{"compound": "HfPb2Si3N8", "space_group": "Pm, no. 6", "method": "PBEsol", "remark": "doubtful: it includes the strain energy of another functional's geometry", "formation energy referenced to the P-6 phases of Pb3Si3N8 and Hf3Si3N8 [meV per atom]": -5.474}